First-principles data

Crystal  Case  Theory  Remark  Electron affinity (EA) [eV]
CoO8Cl2  S substituting for Cl in a sheet, 1 in 6  r²SCAN+rVV10  doubtful  7.56